DFT results

Formula; Symmetry; Case; Method; Remark; ΔEf [eV]
Ir3B2; Fdd2, No. 43; neutral V_Ir (site 1 of 2), supercell size: 30 atoms, chemical potential limit: B-rich; HSE06; doubtful: it includes the strain energy of another functional's geometry; 1.7
TiRhCo4; F-43m, No. 216; neutral V_Co, 24-atom simulation cell, with respect to the elemental phases; PBEsol; doubtful; 1.3
TiVO4; Pnc2, No. 30; neutral Vac_O (next to 1 Ti and 2 V), 24-atom simulation cell, with respect to the elemental phases; vdW-DF2; doubtful: it includes the strain energy of another functional's geometry; 4.6
Nb2Ru3Ni3Al4; P1, No. 1; neutral V_Al (next to 5 Al, 1 Nb, 4 Ni and 4 Ru), 36-atom simulation cell, with respect to the elemental phases; optPBE-vdW; doubtful: it includes the strain energy of another functional's geometry; 2.3
Ta4Nb3W; P4/mmm, No. 123; neutral Nb_Ta (14-fold site), 32-atom simulation cell, with respect to the elemental phases; PBEsol; -; 0.0
PtNi2B; Cmcm, No. 63; neutral O_i, 24-atom simulation cell, with respect to the elemental phases; PBEsol; -; 0.7
CsNa2SbSe4; I-42m, No. 121; neutral Sb_Na, 32-atom simulation cell, with respect to the elemental phases; r²SCAN+D3(BJ); -; 3.4
TiRu4Al3; I4/mmm, No. 139; neutral V_Al (site 1 of 2), 32-atom simulation cell, with respect to the elemental phases; r2SCAN; -; 5.3
In4Ga3As7; P1, No. 1; neutral V_In (site 3 of 4), 28-atom simulation cell, with respect to the elemental phases; r²SCAN+rVV10; doubtful: it includes the strain energy of another functional's geometry; 3.7
ZrNbTi6Si8; P2/m, No. 10; neutral V_Ti (site 3 of 4), 32-atom simulation cell, with respect to the elemental phases; PET-OMat-S (machine-learned potential); -; 1.9
Ni3AgCu2Sn2; P-4m2, No. 115; neutral Cu_Sn, 32-atom simulation cell, with respect to the elemental phases; PET-MAD-S 1.6 (machine-learned potential); -; 0.5
Zr2In9; P-3, No. 147; neutral V_Zr, supercell size: 33 atoms, chemical potential limit: In-rich; PBEsol; -; 0.3
SnGe7Se7Te; Pmm2, No. 25; neutral V_Se (site 1 of 5), 32-atom simulation cell, with respect to the elemental phases; LDA; doubtful: it includes the strain energy of another functional's geometry; 2.9
Ca4Bi6O13; Amm2, No. 38; neutral Li_i, 46-atom simulation cell, with respect to the elemental phases; SevenNet-0 (machine-learned potential); -; -1.3
Cs2GeI4; I4/mmm, No. 139; neutral I_Ge, 35-atom simulation cell, with respect to the elemental phases; r2SCAN; -; 2.0
CaMgP2Se6; -; neutral V_Se in a sheet, 30-atom simulation cell, with respect to the elemental phases; HSE06; doubtful: it includes the strain energy of another functional's geometry; 1.2
AsSeS; P1; neutral Se vacancy (site 2 of 2), 36-atom cell, from the pure elements; r²SCAN+D4; -; 0.3
Ti3Ru4Al; Pmmm, No. 47; neutral V_Ti (14-fold site), 32-atom simulation cell, with respect to the elemental phases; r2SCAN; -; 5.1
TiCu9In2; C2/m; neutral Ti-on-In antisite, 36-atom cell, from the pure elements; r²SCAN+rVV10; -; -0.4
Y3TaPd12; P4/mmm, No. 123; neutral V_Pd (site 1 of 5), 32-atom simulation cell, with respect to the elemental phases; SOGGA; doubtful: it includes the strain energy of another functional's geometry; 2.0
Ru; R-3m, No. 166; neutral V_Ru (site 2 of 2), 36-atom simulation cell, with respect to the elemental phases; r²SCAN+D3(BJ)-ATM+SOC; doubtful: it includes the strain energy of another functional's geometry; 2.8
SrGeN2; I-42d, No. 122; neutral Ge_Sr, 32-atom simulation cell, with respect to the elemental phases; PBEsol; -; 4.0
V2WMoS8; P-6m2, No. 187; neutral Mo_V, 36-atom simulation cell, with respect to the elemental phases; r²SCAN+D3(BJ)-ATM; -; 0.5
LaRhAsO; P4/nmm, No. 129; neutral V_Rh, 32-atom simulation cell, with respect to the elemental phases; r²SCAN+rVV10+SOC; doubtful: it includes the strain energy of another functional's geometry; 1.4
TaNbMo4P6; P-6m2, No. 187; neutral Mo_Nb, 48-atom simulation cell, with respect to the elemental phases; HSE06; doubtful: it includes the strain energy of another functional's geometry; 0.8
VB2F8; C2/m, No. 12; neutral F_i, 33-atom simulation cell, with respect to the elemental phases; HSE06+D3(BJ); doubtful: it includes the strain energy of another functional's geometry; -2.1
Y4Ge7; P2_1, No. 4; neutral V_Ge (site 3 of 4), supercell size: 44 atoms, chemical potential limit: Y-rich; r2SCAN; -; -1.2
SrCaGa4O8; Imm2, No. 44; neutral V_O (site 2 of 3), 28-atom simulation cell, with respect to the elemental phases; HSE06; -; 3.8
InGa4AlSb6; Pm, No. 6; neutral V_Ga (site 2 of 4), 24-atom simulation cell, with respect to the elemental phases; PBEsol; doubtful; 2.0
CsRbCd2P2; P-3m1, No. 164; neutral V_Rb, 24-atom simulation cell, with respect to the elemental phases; PET-OMat-S (machine-learned potential); -; 1.6
La6In2C; Fm-3m, No. 225; neutral In_La, 36-atom simulation cell, with respect to the elemental phases; r2SCAN; -; 0.1
Ga2AlB3As6; Cm, No. 8; neutral B_i, 48-atom simulation cell, with respect to the elemental phases; HSE06; doubtful: it includes the strain energy of another functional's geometry; 3.0